With r2SCAN, we obtain for an O atom (bonded to 1 In and 3 Zn; 3.00 Å from the defect) at interstitial H (charge -1; as a hydroxyl; nearest metals Zn at 2.4 Å, Zn at 2.5 Å, Ga at 2.5 Å, Ga at 2.8 Å and In at 3.2 Å) in amorphous indium gallium zinc oxide with an atomic ratio of In:Ga:Zn = 1:1:4 (remark: not checked against measurements; a learned potential made the glass; it may ionize in a larger cell; metals trap two of the electrons, and in HSE06 such forms are almost never as stable as charge +1; includes a lasting rearrangement of the glass; without the cell's charged background, about 0.2 eV higher per unit of positive charge; with the core hole its sign may differ) an initial-state O 1s core-level binding energy shift relative to the O average in the defect-free film of -0.23 eV and an initial-state ΔBE(O 1s) vs. the same atom without the defect of -0.07 eV.
Calculations on the etch step (*Si)3SiF + F(g) → (*Si)2SiF2 + *Si• (F• breaking the Si-Si back bond) on Si(111) with one H on each top Si atom (lateral cell area of 1.15 nm²) with HSE06-D3(BJ)//r2SCAN+rVV10 (remark: not checked against measurements) yield a reaction energy from the separated reactants to the product of -3.29 eV.